Calculated properties

dissociation of adsorbed Mo(NH$_2$)I$_4$ into adsorbed Mo(NH)I$_4$ and H on Mo/N-terminated β-Mo$_2$N(001) by harmonic transition-state theory on r²SCAN+rVV10//rev-vdW-DF2 (remark: the same calculation in rev-vdW-DF2 missed its lab check on barriers; a pose with a barely broken bond is lower; close to its periodic image, so may depend on the cell's size) => log10 of the reverse reaction rate per site in s⁻¹ at unit coverages and 300 °C 3.5
reaction Ru(C2H5)Cp(CO)* → Ru(C2H5)(CO)* + (Cp)* on Ru(10-11) by harmonic transition-state theory on RPBE//rev-vdW-DF2 (remark: the barrier may be far too high, as the path may not begin at the reactant's lowest pose; the path may not begin at the reactant's pose) => log10 of the reverse reaction rate per site in s⁻¹ at unit coverages and 300 °C 0.6
N$_2$H$_4$* dissociation to NH$_2$NH* + H* on NH/Rh(111) with 7.9 NH species/nm², 1.01 nm² cell by harmonic transition-state theory on RPBE//rev-vdW-DF2 (remark: the layer rearranges into a higher form than its reference, and a lower one may exist) => log10 of the reverse reaction rate per site in s⁻¹ at unit coverages and 300 °C 12.3, log10 of the probability of reaction per impinging gas molecule at 300 °C, provided the layer does not block it -18.4
elementary step AlH$_3$(N(CH$_3$)$_3$)* → AlH$_2$(N(CH$_3$)$_3$)* + H* over the Co(0001) slab by harmonic transition-state theory on optB88-vdW//rev-vdW-DF2 (remark: the same calculation in rev-vdW-DF2 missed its lab check on barriers; it probably has a faster way to split) => log10 of the reverse reaction rate per site in s⁻¹ at unit coverages and 300 °C 12.1, base-10 logarithm of the reactive sticking coefficient at 300 °C 0.0
decomposition SiCl$_2$F$_2$* → SiClF$_2$* + Cl* over Ni-terminated δ-Ni$_2$Si(100), indexed with b < a < c by harmonic transition-state theory on RPBE//rev-vdW-DF2 => log10 of the reverse reaction rate per site in s⁻¹ at unit coverages and 300 °C 0.2, base-10 logarithm of the reactive sticking coefficient at 300 °C -8.7
splitting of chemisorbed SiCl$_2$I$_2$ into adsorbed SiCl$_2$I and an iodine adatom on Si-terminated TaSi$_2$(10$\bar{1}$2) by harmonic transition-state theory on optB88-vdW//rev-vdW-DF2 (remark: the same calculation in rev-vdW-DF2 missed its lab check on barriers; the surface itself rearranges) => log10 of the reverse reaction rate per site in s⁻¹ at unit coverages and 300 °C -2.2
surface reaction AlClI$_2$_ads → AlI$_2$_ads + Cl_ads on CoAl(110), Al/Co termination by harmonic transition-state theory on RPBE//rev-vdW-DF2 (remark: a bond is so stretched that an adsorbate may be little more than its pieces) => log10 of the reverse reaction rate per site in s⁻¹ at unit coverages and 300 °C 4.6
the reaction SiH3OC(CH3)(CHC(CH3)(O))* → acac* + SiH3* on Co/Si-terminated CoSi2(110), acac: acetylacetonate by harmonic transition-state theory on optB88-vdW//rev-vdW-DF2 (remark: the same calculation in rev-vdW-DF2 missed its lab check on barriers; it probably has a faster way to split) => log10 of the reverse reaction rate per site in s⁻¹ at unit coverages and 300 °C -0.7, base-10 logarithm of the reactive sticking coefficient at 300 °C 0.0
dissociation of adsorbed SiCl$_4$ into adsorbed SiCl$_3$ and an adsorbed Cl atom on Si-terminated MnP-type RhSi(011) (axes b < a < c) by harmonic transition-state theory on RPBE//rev-vdW-DF2 => log10 of the reverse reaction rate per site in s⁻¹ at unit coverages and 300 °C -5.4, base-10 logarithm of the reactive sticking coefficient at 300 °C -16.0
the reaction Mo((CH3)3CN)2(C2H5)Cl* + H* → Mo((CH3)3CN)2Cl* + C2H6* on Mo(110) by harmonic transition-state theory on r²SCAN+rVV10//rev-vdW-DF2 (remark: the same calculation in rev-vdW-DF2 missed its lab check on barriers; the barrier may be far too high, as the path may not begin at the reactant's lowest pose) => log10 of the reverse reaction rate per site in s⁻¹ at unit coverages and 300 °C 4.2
Cl elimination from cyclo[C(CH$_3$)(SiCl$_2$)CHCHCHCH]* to give cyclo[C(CH$_3$)(SiCl)CHCHCHCH]* + Cl* on the Si-terminated (011) face of PtSi (b < a < c) by harmonic transition-state theory on rev-vdW-DF2 (remark: this method missed its lab check on barriers; the surface itself rearranges) => log10 of the reverse reaction rate per site in s⁻¹ at unit coverages and 300 °C 7.7
decomposition of surface-bound SiI(CH$_3$)$_2$ to surface-bound Si(CH$_3$)$_2$ and iodine adatom on Cu(111) by harmonic transition-state theory on optB88-vdW//rev-vdW-DF2 (remark: the same calculation in rev-vdW-DF2 missed its lab check on barriers) => log10 of the reverse reaction rate per site in s⁻¹ at unit coverages and 300 °C 11.6
splitting of surface-bound BN into adsorbed boron and nitrogen atoms on Al/Sc-terminated Al$_3$Sc(111) by harmonic transition-state theory on optB88-vdW//rev-vdW-DF2 (remark: the same calculation in rev-vdW-DF2 missed its lab check on barriers; the surface itself rearranges; an adsorbed atom has sunk below the surface) => log10 of the reverse reaction rate per site in s⁻¹ at unit coverages and 300 °C 6.2
surface reaction AlFI_ads → AlF_ads + I_ads on RhAl(110), Al/Rh termination by harmonic transition-state theory on optB88-vdW//rev-vdW-DF2 (remark: the same calculation in rev-vdW-DF2 missed its lab check on barriers; DFT didn't follow the whole path) => log10 of the reverse reaction rate per site in s⁻¹ at unit coverages and 300 °C 7.1
dissociation of adsorbed Si$_3$H$_8$ into adsorbed SiH$_3$SiH$_2$ and SiH$_3$ on the Si-terminated (112) surface of tetragonal MoSi$_2$ by harmonic transition-state theory on RPBE//rev-vdW-DF2 => log10 of the reverse reaction rate per site in s⁻¹ at unit coverages and 300 °C -6.3, base-10 logarithm of the reactive sticking coefficient at 300 °C -13.7
reaction W((CH3)3CN)(N(CH3)2)* → W((CH3)3CN)* + N(CH3)2* on W(110) by harmonic transition-state theory on optB88-vdW//rev-vdW-DF2 (remark: the same calculation in rev-vdW-DF2 missed its lab check on barriers; a bond is so stretched that an adsorbate may be little more than its pieces; a ligand is bound by another atom than usual) => log10 of the reverse reaction rate per site in s⁻¹ at unit coverages and 300 °C 5.0
the reaction Al(acac)I2* → Al(acac)I* + I* on Al/Ni-terminated NiAl(110), acac: acetylacetonate by harmonic transition-state theory on RPBE//rev-vdW-DF2 => log10 of the reverse reaction rate per site in s⁻¹ at unit coverages and 300 °C -7.3, base-10 logarithm of the reactive sticking coefficient at 300 °C -22.2
surface step cyclo[CH(SiI)CHCHCHCH]* → (Cp)* + SiI* on the Si-terminated C54-TiSi$_2$(111) surface by harmonic transition-state theory on rev-vdW-DF2 (remark: this method missed its lab check on barriers; the surface itself rearranges) => log10 of the reverse reaction rate per site in s⁻¹ at unit coverages and 300 °C 6.3
surface reaction Si$_2$H$_6$_ads → SiH$_3$SiH$_2$_ads + H_ads on NiSi(111), Ni/Si termination by harmonic transition-state theory on RPBE//rev-vdW-DF2 (remark: no saddle was found on the path) => log10 of the reverse reaction rate per site in s⁻¹ at unit coverages and 300 °C 0.0, base-10 logarithm of the reactive sticking coefficient at 300 °C -7.1
the reaction SiHF3* → SiF3* + H* on Si-terminated Mo5Si3(110) by harmonic transition-state theory on RPBE//rev-vdW-DF2 (remark: the saddle is mainly another motion than the bond's breaking) => log10 of the reverse reaction rate per site in s⁻¹ at unit coverages and 300 °C 4.3, base-10 logarithm of the reactive sticking coefficient at 300 °C -7.1
the reaction SiI3N(C(CH3)(NCH(CH3)2))(CH(CH3)2)* → iPr-amd* + SiI3* on Co/Si-terminated CoSi(100), iPr-amd: N,N'-diisopropylacetamidinate by harmonic transition-state theory on optB88-vdW//rev-vdW-DF2 (remark: the same calculation in rev-vdW-DF2 missed its lab check on barriers; only an estimate, as no saddle converged) => log10 of the reverse reaction rate per site in s⁻¹ at unit coverages and 300 °C -15.6, base-10 logarithm of the reactive sticking coefficient at 300 °C 0.0
elementary step *Si$_2$H$_6$ + *Cl → *SiH$_3$SiH$_2$ + *HCl on the Si-terminated (011) surface of IrSi (b < a < c setting) by harmonic transition-state theory on RPBE//rev-vdW-DF2 (remark: an adsorbate has partly split) => log10 of the reverse reaction rate per site in s⁻¹ at unit coverages and 300 °C -0.9
splitting of chemisorbed SiHI$_3$ into adsorbed SiI$_3$ and a hydrogen adatom on Si-terminated NbSi$_2$(10$\bar{1}$2) by harmonic transition-state theory on optB88-vdW//rev-vdW-DF2 (remark: the same calculation in rev-vdW-DF2 missed its lab check on barriers; the path may rise further; only an estimate, as no saddle converged) => log10 of the reverse reaction rate per site in s⁻¹ at unit coverages and 300 °C 6.7, base-10 logarithm of the reactive sticking coefficient at 300 °C 0.0
reaction Ir(MeCp)(chd)* + O* → Ir(cyclo[CH2CHCHCHCHCH])(MeCp)* + OH* on Ir(211), chd: 1,3-cyclohexadiene by harmonic transition-state theory on rev-vdW-DF2 (remark: this method missed its lab check on barriers; a pose with a barely broken bond is lower; a much lower path may exist) => log10 of the reverse reaction rate per site in s⁻¹ at unit coverages and 300 °C -11.0
the reaction Al(CH3)3Cl* → Al(CH3)2Cl* + CH3* on Al-terminated RuAl(100) by harmonic transition-state theory on RPBE//rev-vdW-DF2 (remark: only an estimate, as no saddle converged) => log10 of the reverse reaction rate per site in s⁻¹ at unit coverages and 300 °C 5.7
elementary step CH$_3$CHCHC* + * → CH$_2$CHCHC* + H* on tetragonal WSi$_2$(112) with Si termination by harmonic transition-state theory on RPBE//rev-vdW-DF2 (remark: the surface itself rearranges) => log10 of the reverse reaction rate per site in s⁻¹ at unit coverages and 300 °C 0.1
dissociation of adsorbed Si$_2$Cl$_6$ into 2 adsorbed SiCl$_3$ on the Si-terminated NiSi$_2$(111) surface by harmonic transition-state theory on RPBE//rev-vdW-DF2 (remark: a lower path, on which other bonds change too, may exist; only an estimate, as no saddle converged) => log10 of the reverse reaction rate per site in s⁻¹ at unit coverages and 300 °C -9.4, base-10 logarithm of the reactive sticking coefficient at 300 °C -21.7
reaction Cu(dmap)2* → Cu(CH3N(CH3)CH2CH(CH2)O)(dmap)* + H* on Al-terminated θ-CuAl2(001), dmap: 1-dimethylamino-2-propoxide by harmonic transition-state theory on rev-vdW-DF2 (remark: this method missed its lab check on barriers; a bond is so stretched that an adsorbate may be little more than its pieces) => log10 of the reverse reaction rate per site in s⁻¹ at unit coverages and 300 °C 3.3
the reaction AlH(CH3)2* + TiF4* → AlH(CH3)2F* + TiF3* on Al-terminated γ-TiAl(110) by harmonic transition-state theory on RPBE//rev-vdW-DF2 (remark: may include the slab's own magnetism) => log10 of the reverse reaction rate per site in s⁻¹ at unit coverages and 300 °C 8.2
splitting of chemisorbed SiBr$_3$I into adsorbed SiBr$_3$ and an iodine adatom on Si-terminated Mo$_3$Si(110) by harmonic transition-state theory on RPBE//rev-vdW-DF2 (remark: DFT didn't follow the whole path) => log10 of the reverse reaction rate per site in s⁻¹ at unit coverages and 300 °C -0.7, base-10 logarithm of the reactive sticking coefficient at 300 °C -8.1
surface reaction AlClI$_3$_ads → AlI$_3$_ads + Cl_ads on IrAl(110), Al/Ir termination by harmonic transition-state theory on r²SCAN+rVV10//rev-vdW-DF2 (remark: the same calculation in rev-vdW-DF2 missed its lab check on barriers; the path may rise further; the barrier may be far too high, as the path may not begin at the reactant's lowest pose; only an estimate, as no saddle converged) => log10 of the reverse reaction rate per site in s⁻¹ at unit coverages and 300 °C 1.5